Simulation summary

| Crystal | Case | Theory | Remark | Result |
|---|---|---|---|---|
| α-quartz SiO₂ | defect pair of substitutional Hf on the Si site and H at an interstitial site (Hf_Si–Hᵢ), total magnetization (μB): 1 for q = 0, 0 for q = -1, metastable minimum for q = -1 | DD-r2SCAN | one charge is never the lowest (negative U); one vibration describes it poorly; such values missed their lab check | Huang Rhys factor (charge 0, from the geometry of charge -1) 89; effective phonon energy (charge 0, along the 0/-1 configuration coordinate) 20 meV; Huang Rhys factor (charge -1, from the geometry of charge 0) 83; effective phonon energy (charge -1, along the 0/-1 configuration coordinate) 24 meV; emission width at 0 K (electron capture at charge 0) 0.61 eV; emission width at 0 K (hole capture at charge -1) 0.62 eV |
| Si(111) with one H bonded to every outermost Si atom | etch step (*Si)3SiH + H2(g) → (*Si)2SiH2 + *SiH (H2 breaking the Si-Si back bond), 1.15 nm² surface cell | ωB97M-V//r2SCAN+rVV10 | not checked against measurements | adsorption energy before reaction (negative if bound) -0.03 eV; reaction energy (from the separated reactants to the product) 0.72 eV |
| L10 TiAl(111) with one adsorbed Cl atom per cell | A = 111 Å² per surface cell | PBEsol + Boltzmann transport | the same calculation in r2SCAN missed its lab check on pure metals | diffuseness 1 - p of electron scattering (share of drift momentum lost, 0 if specular) 0.852; added resistivity times thickness per surface of a thick film (averaged over current directions) 15.13 μΩ cm nm; added resistivity times thickness per surface of a thick film (current along [1-10]) 12.00 μΩ cm nm; added resistivity times thickness per surface of a thick film (current along [11-2]) 18.25 μΩ cm nm; diffuse-scattering cross-section per defect 0.8 Å²; rise in resistivity times thickness over the clean surface's, scaled to one defect per nm² 0.14 μΩ cm nm |
| Al(N(CH₃)₂)Cl₂ adspecies on the Al-terminated (110) surface of Al₃Ti | - | rev-vdW-DF2 | - | zero-point energy change on adsorption 0.02 eV; net Bader charge on the adsorbate -1.12 e; work function change on adsorption (one adsorbate per 1.4 nm²) 0.10 eV; highest harmonic wavenumber of the adsorbate 3005 cm-1 |
| bare W(110) | reaction Hf(NMe2)4 → C8H23HfN4* + H* (by C-H scission; Hf(NMe2)4 = tetrakis(dimethylamido)hafnium) at a full inhibitor layer of hexafluoroacetylacetone (enol) (bound by Hhfac → C5HO2F6* + ½ H2; 2.0 per nm²), 1.48 nm² cell, gas at 10 Pa | transition-state theory on optB88-vdW//r2SCAN+rVV10 | not checked against measurements; the inhibitors move aside, over an unknown barrier; with estimated vibrations | Arrhenius activation energy of the reaction from the adsorbed state (250 °C) 0.33 eV; log10 of the rate constant of the reaction from the adsorbed state in s⁻¹ (250 °C) 5.3; log10 of the reaction probability per collision (250 °C) -3.4 |
| outdiffusion of atomic nitrogen at the aluminum/scandium-terminated Al₃Sc(111) surface | N coverage 4.6 nm⁻² (4 per cell), least strongly bound atom, lowest-energy site at depth 2.15–4.3 Å → lowest-energy subsurface site at depth ≤ 2.15 Å, others stay on the surface | BEEF-vdW on rescaled rev-vdW-DF2 geometries | not checked against measurements | overall barrier (without zero-point energy) 0.99 eV |
| bare anatase TiO2(101) | ordered monolayer of the carboxylic acid C12H24O2 (R-COOH → RCOO* + H*, R = undecyl, H* on a surface anion) | rev-vdW-DF2 | not checked against measurements; a small difference, which magnifies errors | reaction energy per added molecule (on going from 2.58 to 3.45 per nm², negative if favourable) -2.2 eV; reaction energy per added molecule (on going from 3.45 to 5.17 per nm², negative if favourable) -2.0 eV |
| InGaZnO₄ in a low-density amorphous state at 4.75 g/cm³ | Zn atom (bonded to 4 O; 3.09 Å from the defect) at interstitial H (charge +1; as a hydroxyl; nearest metals In at 2.6 Å, In at 2.6 Å, Zn at 2.8 Å, In at 2.8 Å and Zn at 3.0 Å) | HSE06 on r2SCAN geometries | such values missed their lab check; a learned potential made the glass | quadrupole coupling C_Q of ⁶⁷Zn -18.2 MHz |
| pristine Ru(0001) compared to a-SiO₂ with a surface OH density of 4.1 per nm² | initial uptake of tetrakis(dimethylamido)titanium after the inhibitor acetylacetone (enol) (100 Pa; a full layer wherever it stays), P_prec = 10 Pa | transition-state theory on rev-vdW-DF2//r2SCAN+rVV10 (no better than guessing on published processes) | this method missed its lab check on sticking probabilities; first steps on ideal surfaces, not a film's selectivity; one patch of a glass that a learned potential made; the slab has a lower form; this approach missed its lab check on selectivity; uptake on SiO2 may be too high | log10 of the uptake rate on Ru(0001) over that on SiO2 (150 °C) -8.1; log10 of the uptake rate on Ru(0001) over that on SiO2 (250 °C) -8.2; log10 of the uptake rate on Ru(0001) over that on SiO2 (350 °C) -7.1 |
| HfO₂ film on the In-terminated InP(001) substrate | O atom (bonded to 3 Hf at 2.03 to 2.29 Å; 2.2 Å into the amorphous HfO2 from the interface) in a stack | HSE | one small model of the interface | intrinsic-atomic-orbital (IAO) charge of O (ground state) -0.81 e |
| OH-terminated amorphous HfO₂ (6.7 OH nm⁻²) | full inhibitor layer of CF3COOH (bound by CF3COOH + OH* → C2O2F3* + H2O), supercell area 1.19 nm², surface density 4.2 molecules per nm² | rev-vdW-DF2//r2SCAN+rVV10 | r2SCAN+rVV10 missed its lab check on layers' densities and losses; one patch of a glass that a learned potential made | mean reaction energy per molecule -0.53 eV; reaction energy of putting back the most weakly held molecule -0.02 eV |
| amorphous In-Ga-Zn oxide (In:Ga:Zn = 3:1:1) | In atom (neighbours O at 2.04, 2.12, 2.23, 2.25 and 2.46 Å; H at 1.96 Å; nearest metal Ga at 3.00 Å; 1.96 Å from the defect) at interstitial H (charge -1; as H on metal; nearest metals In at 2.0 Å, In at 2.0 Å, In at 2.8 Å, In at 2.9 Å and In at 3.0 Å) | r²SCAN | such values missed their lab check, which had only other elements; a learned potential made the glass; usually not the lowest form at this charge; includes a lasting rearrangement of the glass; the sign means little, as η is near 1 | quadrupole coupling C_Q of ¹¹⁵In -280 MHz; field-gradient asymmetry η 0.98 |